DFT results

With HSE06, we obtain for the F_O defect in ordered Hf₀.₅Zr₀.₅O₂ (Pc) (polar orthorhombic phase, Hf and Zr in alternate (001) planes, charge 0, spin 1/2, on the O site with 1 Hf and 2 Zr at a mean 2.11 Å, about C1 symmetry, nucleus: O with 2 Hf at 2.13 to 2.18 Å and 2 Zr at 2.14 to 2.18 Å, 2.18 Å from the atom with the most spin) an oxygen-17 hyperfine interaction tensor eigenvalue closest to zero of 4.10 MHz, an intermediate-magnitude principal value of the ¹⁷O hyperfine tensor of 5.52 MHz, a principal component of A(¹⁷O) with the largest absolute value of -14.7 MHz and a core contribution to the ¹⁷O Fermi contact term of 3.63 MHz. Calculations on the Ni_Hf defect in monoclinic HfO₂ (charge +1, spin 1/2, about C1 symmetry, nucleus: O with 1 Ni at 1.87 Å and 3 Hf at 2.18 to 2.31 Å, 3.82 Å from the atom with the most spin) with HSE06 (remark: a lower, rearranged state exists; the ground state is unsure) yield an oxygen-17 hyperfine interaction tensor eigenvalue closest to zero of 3.08 MHz, an intermediate-magnitude principal value of the ¹⁷O hyperfine tensor of 3.58 MHz, a principal component of A(¹⁷O) with the largest absolute value of 9.64 MHz and a core contribution to the ¹⁷O Fermi contact term of -1.66 MHz. Calculations on the As_Si-P_Si complex in quartz (SiO₂) (P3₂21) (charge -1, spin 1/2, about C1 symmetry, nucleus: O with 1 Si at 1.57 Å and 1 As at 1.93 Å, 1.93 Å from the atom with the most spin) with HSE06 (remark: this charge is never the stable one) yield an oxygen-17 hyperfine interaction tensor eigenvalue closest to zero of -8.05 MHz, an intermediate-magnitude principal value of the ¹⁷O hyperfine tensor of -9.68 MHz, a principal component of A(¹⁷O) with the largest absolute value of -37.4 MHz and a core contribution to the ¹⁷O Fermi contact term of 6.73 MHz. With HSE06, we obtain for the Mg_Zn-Oᵢ complex in ZnGaInO₄ (P2/m) (Ga and Zn ordered in rows, charge +1, spin 1/2, about Cs symmetry, nucleus: O with 2 Ga at 1.86 to 2.14 Å, 1 Mg at 1.97 Å and 1 Zn at 1.98 Å, 2.58 Å from the atom with the most spin, mean of 2 alike) an oxygen-17 hyperfine interaction tensor eigenvalue closest to zero of -0.47 MHz, an intermediate-magnitude principal value of the ¹⁷O hyperfine tensor of -0.51 MHz, a principal component of A(¹⁷O) with the largest absolute value of -16.0 MHz and a core contribution to the ¹⁷O Fermi contact term of 4.16 MHz. Calculations on the Fe_Al defect in α-Al₂O₃ (charge +1, spin 1, about C1 symmetry, nucleus: O with 3 Al at 1.88 to 2.01 Å and 1 Fe at 1.92 Å, 1.92 Å from the atom with the most spin) with HSE06 yield an oxygen-17 hyperfine interaction tensor eigenvalue closest to zero of -1.33 MHz, an intermediate-magnitude principal value of the ¹⁷O hyperfine tensor of -6.23 MHz, a principal component of A(¹⁷O) with the largest absolute value of 7.11 MHz and a core contribution to the ¹⁷O Fermi contact term of -2.23 MHz. With HSE06, we obtain for a vacancy of Si in Si2N2O (Cmc21) (charge -1, spin 1/2, about C1 symmetry, nucleus: O with 2 Si at 1.63 to 1.81 Å, 3.05 Å from the atom with the most spin) (remark: this charge is never the stable one) an oxygen-17 hyperfine interaction tensor eigenvalue closest to zero of -4.45 MHz, an intermediate-magnitude principal value of the ¹⁷O hyperfine tensor of -4.48 MHz, a principal component of A(¹⁷O) with the largest absolute value of -10.8 MHz and a core contribution to the ¹⁷O Fermi contact term of 1.47 MHz.